* gas-phase dissociative electron attachment e⁻ + ZnMe(O2CH) → ZnMe⁻ + O2CH: r2SCAN-D4//ωB97X-D3(BJ) (remark: not checked against measurements) thermochemical threshold energy at 0 K 3.59 eV